First-principles data

compound; symmetry; theory; result
monoclinic BiGa2BO6; C2/c; r2SCAN meta-GGA; "nearest-neighbour bond length d(B–O) 1.45 Å; nearest-neighbour bond length d(Ga–O) 1.82 Å; nearest-neighbour bond length d(Bi–O) 2.32 Å"
trigonal ordered K1.5Li0.5MoO4; P-3m1; r2SCAN meta-GGA; "hole effective mass mh* in the (001) plane 3.5 mₑ; mh* (∥ c) 16 mₑ"